Formula  Space group  Method  Result
Ti-Ta-Al compound Ti$_{3}$Ta$_{2}$Al$_{2}$  R-3m  r²SCAN  ⟨q$_{Bader}$⟩(Ti) 0.98 e; ⟨q$_{Bader}$⟩(Ta) -0.73 e; ⟨q$_{Bader}$⟩(Al) -0.73 e
barium rhodium germanide (BaRhGe)  P4/nmm  r2SCAN+rVV10  reflectivity at 450 nm 37 %; reflectivity at 550 nm 36 %; reflectivity at 633 nm 46 %; reflectivity at 650 nm 48 %
MoSeS  P-3m1  r2SCAN+rVV10  electron band mass 0.68 m_e
Zn-Ga compound ZnGa$_{15}$  P-6m2  r²SCAN  volume-normalised absorption cross-section of a small spherical particle in water over 400–700 nm 3.1 μm²/μm³; volume-normalised absorption cross-section of a small spherical particle in water over 700–1350 nm 1.0 μm²/μm³